Computed values

An interstitial Ru atom (Ru(i)) in monoclinic GaAl7N8 (space group No. 8) (ordered alloy, elemental reference states for all atomic chemical potentials) was studied in HSE06 (remark: a lower state may be missing; a hybrid suits this metal reservoir poorly; not checked against measurements), where its formation energy with Fermi level at valence band top (charge -1) equals 12.61 eV and its formation energy with Fermi level at valence band top (charge -2) equals 17.33 eV. Within optB88-vdW//rev-vdW-DF2, cyclo[CH(SiCl2)CHCHCHCH]* → cyclo[CH(SiCl)CHCHCHCH]* + Cl* on the Si-terminated (111) surface of NiSi2 (remark: the same calculation in rev-vdW-DF2 missed its lab check) is found to have an activation barrier from the adsorbed reactant of 0.96 eV.